Simulation summary

crystal  space group  system  functional  remark  result
Cu6Br2FI3  P31m  -  PBE  doubtful: it includes the strain energy of another functional's geometry  energy of mixing ΔE_mix (reference states: Cu₂BrI and Cu₂FI, both in space group P3m1) 9.747 meV per atom
W₂CoB₂  Immm  (1 0 0)-oriented surface, 9.5 Å thin film  RPBE  -  computed bandgap energy 0.00 eV
hexagonal InGaO₃  -  silicon at the indium position, site fraction 1/6  LDA  -  substitution energy E_sub -1.15 eV
RuIn₃  P4₂/mnm  (0 0 1)-oriented surface, 10.8 Å thin film  HSEsol  -  WF 4.40 eV
tolbachite (CuCl₂)  -  nanosheet, number of layers: 2  PBE+D3(BJ)  -  computed bandgap energy 0.16 eV
ScVTe₁₀  Amm2  nanosheet, layer number N = 1  LDA  doubtful  electronic density of states near the Fermi level (within about 0.2 eV) 0.398 states/eV per atom; spin polarization near EF 44.59 %
wolframite-type ScTaO₄  P2/c  -  HSE06  -  computed largest energy gap near the Fermi level 5.830 eV; computed highest occupied to lowest unoccupied eigenvalue gap 5.830 eV
Li2PdH4  I4/mmm  neutral H vacancy, 28-atom cell, from the pure elements  rev-vdW-DF2  doubtful: it includes the strain energy of another functional's geometry  energy of formation 1.06 eV